When Sr2Pb4TeSe5 (C2/m) is calculated with MACE-MPA-0 (machine-learned potential), the ΔE_f is -1.03 eV/atom.
We ran MS0 on MoZr2O6 (C2/m, no. 12) (remark: doubtful: it includes the strain energy of another functional's geometry) and found that its ΔE_f is -3.03 eV/atom.
We ran HSE on InFrO2 (I-42d, no. 122) and found that its ΔE_f is -1.43 eV/atom.
We ran r2SCAN+D3(BJ) on Sc2Se3 (R-3m) and found that its ΔE_f is -1.93 eV/atom.
When IrMoRe2Ta4 (Pmmm, no. 47) is calculated with HSE, the ΔE_f is -0.54 eV/atom.
We ran HSE on Au2Ag2Mg6Ba (Amm2, no. 38) (remark: doubtful: it includes the strain energy of another functional's geometry) and found that its ΔE_f is -0.37 eV/atom.
When Fr3Y2LuS6 (C2/m) is calculated with PET-MAD-S 1.6+D3(BJ) (machine-learned potential), the ΔE_f is -2.13 eV/atom.
We ran r²SCAN on Ag3ICl2Br6 (C2/m) and found that its ΔE_f is -0.34 eV/atom.
When ZrTi5Ga2C2 (Amm2) is calculated with r²SCAN, the ΔE_f is -0.78 eV/atom.
We ran HSE on In3NiPt2La3 (P-62m, no. 189) (remark: doubtful: it includes the strain energy of another functional's geometry) and found that its ΔE_f is -0.95 eV/atom.
We ran r²SCAN on NiCu3ScLa (P3m1, no. 156) and found that its ΔE_f is -0.24 eV/atom.
We ran HSE on Pd3Pt3Ge2Si (P-6, no. 174) and found that its ΔE_f is -0.75 eV/atom.
When PdZrSrTe3 (P2_1/m, no. 11) is calculated with BEEF-vdW (remark: doubtful: it includes the strain energy of another functional's geometry), the ΔE_f is -1.06 eV/atom.
When a sheet of TiSn3S2Se6 (Cm) (1 layer) is calculated with PET-OMat-S (machine-learned potential) (remark: doubtful: it includes the strain energy of another functional's geometry), the ΔE_f is -0.52 eV/atom.
We ran vdW-DF3-opt1 on InIr4Sc5 (P4/mmm, no. 123) and found that its ΔE_f is -0.96 eV/atom.
When Ta6NbHfC4 (Cm, no. 8) is calculated with PET-OMAD-S (machine-learned potential), the ΔE_f is -0.65 eV/atom.